DFT results

At the vdW-DF-C09 level, Ta3Ir2Co6Al [Cm, monoclinic] (at 6 GPa) shows a calculated band gap of 0.00 eV.
According to HSEsol, HgS [P63mc] has a calculated band gap of 0.34 eV. Measurements on HgS (hexagonal, P3121) find a band gap of 2.0 eV (300 K).
At the WC level, Ta2WRu9 [P4/mmm] (+1% biaxial strain in the (001) plane) shows a calculated band gap of 0.00 eV.
According to PBE0, CuAu-ordered Ga2PAs [P-4m2] has a calculated band gap of 2.60 eV. In experiments on GaP0.5As0.5 (alloy, F-43m), the band gap is 2.05 eV.
At the r2SCAN+D4 level, Cd2SO [P4/mmm, tetragonal] (+1% biaxial strain in the (110) plane, other dimensions held) shows a calculated band gap of 0.56 eV.
According to PBEsol, InGa4YN6 [P3m1, trigonal] has a calculated band gap of 0.77 eV.
According to GW (G0W0 from PBE), SnGeO4 [Cmmm] (+1% biaxial strain in the (001) plane) has a calculated band gap of 2.50 eV.
According to LDA, a sheet of Sb2Te3 (-1.6% uniaxial strain along a shortest lattice vector) has a calculated band gap of 0.78 eV.
At the optB86b-vdW level, AgMg2GaSe4 [Pmn2_1, orthorhombic] (+3.6% biaxial strain in the (010) plane) shows a calculated band gap of 1.19 eV.
At the GW (G0W0 from PBE) level, MgCd2S2Se [P3m1, trigonal] (-2.4% biaxial strain in the (11-20) plane) shows a calculated band gap of 1.96 eV.
At the GW (G0W0 from PBE) level, zirconium nitride fluoride [F-43m, cubic] shows a calculated band gap of 4.43 eV.
At the PBEsol level, Ag2PdSn [P4/nmm, tetragonal] shows a calculated band gap of 0.00 eV.